Calculated properties

Crystal, Space group, Functional, Cell volume per atom [Å3/atom]
Gd₂HfO₅, Pnma, r2SCAN, 14.7
BeAl₂SiN₄, C222₁, r2SCAN, 9.7